With DFT-r2SCAN, we obtain for orthorhombic Ag₂CsIBrCl [Amm2, orthorhombic] ((1+1) SL) an avg. distance from I to its 2 NNs of 2.763 Å.